formula  symmetry  system  theory  remark  result
(11-20)-oriented RbMgSbBr6 surface  P312  14.1 Å film  HSE06  -  mean distance to the nearest neighbour 2.688 Å; distance between the film's outermost nuclei 13.98 Å; shortest distance between two atoms 2.427 Å
(110)-oriented Zr5RuFe4 surface  P4/mmm  6.7 Å film  PBEsol  -  mean distance to the nearest neighbour 2.654 Å; distance between the film's outermost nuclei 4.619 Å; shortest distance between two atoms 2.557 Å
(101)-oriented NiCuIn4 surface  P4/mmm  3.6 Å film  r2SCAN  -  mean distance to the nearest neighbour 2.603 Å; distance between the film's outermost nuclei 1.575 Å; shortest distance between two atoms 2.572 Å
(010)-oriented SnSeTe surface  Pnma  4.0 Å film  PBEsol  -  mean distance to the nearest neighbour 2.656 Å; distance between the film's outermost nuclei 2.460 Å; shortest distance between two atoms 2.614 Å
YbAu2Si2  -  (100) slab, about 11 Å thick, with Ni for the outermost Au  PBEsol  -  mean distance to the nearest neighbour 2.499 Å; height between the outermost atoms 8.586 Å; distance from a replaced site to the nearest atom of the rest of the film 2.307 Å
(11-20)-oriented Ba2AuCu surface  R3m  9.1 Å film  r2SCAN  -  mean distance to the nearest neighbour 2.935 Å; distance between the film's outermost nuclei 6.869 Å; shortest distance between two atoms 2.588 Å
(11-20)-oriented MgPb3S2Se2 surface  R3m  8.2 Å film  PBEsol  -  mean distance to the nearest neighbour 2.671 Å; distance between the film's outermost nuclei 6.614 Å; shortest distance between two atoms 2.458 Å
(11-20)-oriented ordered Mg0.8Zn0.2Se surface  R3m  8.3 Å film  HSE06  -  mean distance to the nearest neighbour 2.485 Å; distance between the film's outermost nuclei 6.632 Å; shortest distance between two atoms 2.387 Å
(100)-oriented MgAu8Al2 surface  C2/m  13.8 Å film  PBEsol  -  mean distance to the nearest neighbour 2.639 Å; distance between the film's outermost nuclei 12.05 Å; shortest distance between two atoms 2.498 Å
(110)-oriented RbBi2Br7 surface  P-1  12.7 Å film  PBEsol  -  mean distance to the nearest neighbour 2.792 Å; distance between the film's outermost nuclei 13.42 Å; shortest distance between two atoms 2.564 Å
Mg7Sn  I4/mmm  (100) surface, 4.5 Å film  r2SCAN  -  mean distance to the nearest neighbour 3.040 Å; distance between the film's outermost nuclei 2.927 Å; shortest distance between two atoms 3.002 Å
V4Ni2P3  -  (010) slab, about 10 Å thick ({10-10} on the underlying hexagonal axes), with Ta for the outermost V  PBEsol  -  mean distance to the nearest neighbour 2.302 Å; height between the outermost atoms 9.359 Å; distance from a replaced site to the nearest atom of the rest of the film 2.521 Å
(101)-oriented IrCoGe4 surface  P4/mmm  13.3 Å film  r2SCAN  -  mean distance to the nearest neighbour 2.415 Å; distance between the film's outermost nuclei 11.46 Å; shortest distance between two atoms 2.368 Å
Nb5Te  Cmmm  (010) surface, 6.9 Å film  r2SCAN  -  mean distance to the nearest neighbour 2.841 Å; distance between the film's outermost nuclei 4.655 Å; shortest distance between two atoms 2.789 Å
MoPtPd  Imm2  (010) surface, 9.8 Å film  r2SCAN  -  mean distance to the nearest neighbour 2.689 Å; distance between the film's outermost nuclei 7.970 Å; shortest distance between two atoms 2.640 Å
La9Ga4  I4/m  (101) surface, 9.3 Å film  r2SCAN  -  mean distance to the nearest neighbour 3.063 Å; distance between the film's outermost nuclei 8.185 Å; shortest distance between two atoms 3.005 Å
Ni3AgAl4  R3m  (11-20) surface, 4.1 Å film  PBEsol  doubtful: the cells may differ in a second way, such as a distortion that only some of them made, so their differences needn't come from the stated change  mean distance to the nearest neighbour 2.473 Å; distance between the film's outermost nuclei 2.975 Å; shortest distance between two atoms 2.177 Å
Mn2FeCo  R3m  (11-20) surface, 7.3 Å film  PBEsol  doubtful  mean distance to the nearest neighbour 2.343 Å; distance between the film's outermost nuclei 6.579 Å; shortest distance between two atoms 2.295 Å
Ga2TeSe  P63mc  sheet, 2 layers  HSE06+D3  -  mean distance to the nearest neighbour 2.507 Å; height between the outermost atoms 13.30 Å; mean spacing of the layers 8.448 Å
(100)-oriented TaNi5 surface  C2/m  11.4 Å film  r2SCAN  -  mean distance to the nearest neighbour 2.473 Å; distance between the film's outermost nuclei 10.03 Å; shortest distance between two atoms 2.455 Å
RuRh3  P63/mmc  (0001) surface, 6.5 Å film  r2SCAN  -  mean distance to the nearest neighbour 2.613 Å; distance between the film's outermost nuclei 4.262 Å; shortest distance between two atoms 2.610 Å
MgAg2GeTe4  I-42m  (100) surface, 9.5 Å film  HSE06  -  mean distance to the nearest neighbour 2.631 Å; distance between the film's outermost nuclei 9.712 Å; shortest distance between two atoms 2.545 Å
(11-20)-oriented Rh2CoAl surface  P3m1  8.0 Å film  r2SCAN  -  mean distance to the nearest neighbour 2.446 Å; distance between the film's outermost nuclei 7.094 Å; shortest distance between two atoms 2.377 Å
(110)-oriented wolframite-type scandium niobate surface  -  11.0 Å film  HSE06  -  mean distance to the nearest neighbour 1.891 Å; distance between the film's outermost nuclei 9.707 Å; shortest distance between two atoms 1.829 Å
(100)-oriented FrAgF5 surface  C2/m  13.3 Å film  r2SCAN  -  mean distance to the nearest neighbour 2.130 Å; distance between the film's outermost nuclei 11.44 Å; shortest distance between two atoms 1.908 Å
(111)-oriented RuIr3 surface  Pm-3m  4.4 Å film  r2SCAN  -  mean distance to the nearest neighbour 2.600 Å; distance between the film's outermost nuclei 2.098 Å; shortest distance between two atoms 2.600 Å
Ag2SnTe3  Cmc21  (110) surface, 20.2 Å film  HSE06  -  mean distance to the nearest neighbour 2.744 Å; distance between the film's outermost nuclei 18.81 Å; shortest distance between two atoms 2.662 Å
(010)-oriented BaPdO3 surface  C2/m  5.6 Å film  HSE06  -  mean distance to the nearest neighbour 2.105 Å; distance between the film's outermost nuclei 4.855 Å; shortest distance between two atoms 1.958 Å
(100)-oriented ordered CdS0.6Se0.4 surface  Immm  5.8 Å film  r2SCAN  -  mean distance to the nearest neighbour 2.684 Å; distance between the film's outermost nuclei 4.017 Å; shortest distance between two atoms 2.623 Å
Ge4C  C2/m  (110) surface, 3.6 Å film  PBEsol  -  mean distance to the nearest neighbour 2.037 Å; distance between the film's outermost nuclei 2.630 Å; shortest distance between two atoms 1.932 Å
(100)-oriented LaPd2Ga2 surface  P4/nmm  8.8 Å film  r2SCAN  -  mean distance to the nearest neighbour 2.612 Å; distance between the film's outermost nuclei 6.906 Å; shortest distance between two atoms 2.479 Å
(110)-oriented ordered CdS0.5Se0.5 surface  I-42d  4.2 Å film  HSE06  -  mean distance to the nearest neighbour 2.493 Å; distance between the film's outermost nuclei 2.689 Å; shortest distance between two atoms 2.459 Å